Simulation summary

PET-OMat-S (machine-learned potential) predicts that AuNbTaHf (I4/mmm, no. 139) has a bulk modulus of 153 GPa.

PBEsol predicts that CoTaGe (P4/nmm, no. 129) has a bulk modulus of 223 GPa.

PET-OMAD-S (machine-learned potential) predicts that Cu2AgZn3 (P4/mmm, no. 123) has a bulk modulus of 117 GPa.

r2SCAN gives silver sulfide (Ag2S) (P212121, no. 19) a bulk modulus of 82 GPa.

PET-OMAD-S (machine-learned potential) gives MoCaSe4 (I41/a, no. 88) a bulk modulus of 38 GPa.

PBEsol predicts that TiPtZn (P-3m1) has a bulk modulus of 168 GPa.

PBEsol predicts that NbGe2 (I4/mmm) has a bulk modulus of 156 GPa.

PBEsol gives Y4Si3Ge5 (C2) a bulk modulus of 82 GPa.

PBEsol gives NaCaP (P-62m) a bulk modulus of 45 GPa.

PBEsol predicts that Ge2SnTe3S (Cm, no. 8) has a bulk modulus of 35 GPa.

PBEsol predicts that IrTiGe (F-43m, no. 216) has a bulk modulus of 176 GPa.

PBEsol gives AuAg2 (Immm) a bulk modulus of 137 GPa.

r2SCAN gives TiRhPdCu (Pmmm) a bulk modulus of 204 GPa.

PBEsol gives Al9WNbTi (Fmm2, no. 42) a bulk modulus of 134 GPa.

PBEsol predicts that Zn4Cd4S7Se (P3m1, no. 156) has a bulk modulus of 66 GPa.

PET-MAD-S 1.6 (machine-learned potential) gives Ta6VTi (P4/mmm, no. 123) a bulk modulus of 138 GPa.

Experimentally, NaBr (Fm-3m) has a bulk modulus of 19.9 GPa (NaCl structure, 298 K, adiabatic). AFQMC gives NaCl-type sodium bromide a bulk modulus of 23 GPa.

r2SCAN gives Hf3TaN (Pm-3m) a bulk modulus of 180 GPa.

PET-OMat-S (machine-learned potential) gives CoMnTiHf (P4mm, no. 99) a bulk modulus of 165 GPa.

PET-OMAD-S (machine-learned potential) gives ZnK2SiS4 (I-4, no. 82) a bulk modulus of 32 GPa.

PBEsol gives Cd2SrO3 (Immm, no. 71) a bulk modulus of 104 GPa.

PBEsol predicts that BaLaZn2Sn2 (P-3m1) has a bulk modulus of 51 GPa.

PBEsol predicts that Cs4H3F (I4/mmm) has a bulk modulus of 13 GPa.

PBEsol gives Cd2MgSeTe2 (C2) a bulk modulus of 48 GPa.